First-principles data

Q: What does r2SCAN+rVV10 give for amorphous C83N9Si8 (mass density 2.609 g cm⁻³) (remark: a learned potential made the glass)?
A: The elastic modulus is 320.578 GPa, the mean coordination number is 3.231, the avg. bond length is 1.516 Å, the formation energy per atom (E_form) is 0.441 eV/atom and the hydrostatic stress (compression positive) is 3.163 GPa.

Task: estimate the r2SCAN+rVV10 result for amorphous C60Si20H15N5 at 2.376 g/cm³ (remark: a learned potential made the glass).
Answer: elastic modulus 199.472 GPa, mean coordination number 3.483, avg. bond length 1.689 Å, formation energy per atom (E_form) 0.274 eV/atom and hydrostatic stress (compression positive) 0.188 GPa

Q: What does r2SCAN+rVV10 give for amorphous B70N30 (mass density 2.230 g cm⁻³) (remark: a learned potential made the glass)?
A: The elastic modulus is 234.726 GPa, the mean coordination number is 4.045, the avg. bond length is 1.635 Å, the formation energy per atom (E_form) is -0.421 eV/atom and the hydrostatic stress (compression positive) is -1.583 GPa.

Task: estimate the r2SCAN+rVV10 result for amorphous H10N7Si83 (mass density 2.344 g cm⁻³) (remark: a learned potential made the glass).
Answer: elastic modulus 109.387 GPa, avg. bond length 2.281 Å, formation energy per atom (E_form) 0.138 eV/atom and hydrostatic stress (compression positive) 1.536 GPa

Task: estimate the r2SCAN+rVV10 result for amorphous B60C17H8N15 (mass density 2.468 g cm⁻³) (remark: a learned potential made the glass).
Answer: elastic modulus 339.282 GPa, mean coordination number 4.312, avg. bond length 1.645 Å, formation energy per atom (E_form) -0.097 eV/atom and hydrostatic stress (compression positive) 3.854 GPa